{"compound": "Ca2Al2O5", "space_group": "Ima2", "system": "P substituting for O (site 3 of 3), 1 in 20", "method": "PBEsol", "energy of substitution [eV]": 7.2}
{"compound": "Zr2Hf3CN4", "space_group": "#139", "system": "zirconium-site tantalum, site fraction 1/10", "method": "PBEsol", "energy of substitution [eV]": 1.5}
{"compound": "SnCa2O4", "space_group": "#55", "system": "calcium-site manganese, site fraction 1/8", "method": "r2SCAN+rVV10", "energy of substitution [eV]": 3.1}
{"compound": "Mo3TaSe7Te", "space_group": "#156", "system": "tellurium-site phosphorus, site fraction 1/4", "method": "HSE06+D3(BJ)", "remark": "doubtful: the cells may differ in a second way, such as a distortion that only some of them made, so their differences needn't come from the stated change", "energy of substitution [eV]": 0.7}
{"compound": "ScAl2N3", "space_group": "Cm", "system": "Y substituting for Sc (site 2 of 2), 1 in 6", "method": "SCAN+rVV10", "remark": "doubtful: it includes the strain energy of another functional's geometry", "energy of substitution [eV]": 1.1}
{"compound": "SrSi6", "space_group": "Cmcm", "system": "Ni substituting for Si (site 2 of 3), 1 in 36", "method": "HSE06", "remark": "doubtful: it includes the strain energy of another functional's geometry", "energy of substitution [eV]": -1.5}
{"compound": "Ti4O5", "space_group": "#87", "system": "titanium-site lead, site fraction 1/16", "method": "PET-MAD-S 1.6 (machine-learned potential)", "energy of substitution [eV]": 5.7}
{"compound": "alpha-PbO2-type GeO2", "space_group": "Pbcn", "system": "Na substituting for Ge, 1 in 16", "method": "PET-OMat-S (machine-learned potential)", "energy of substitution [eV]": 6.1}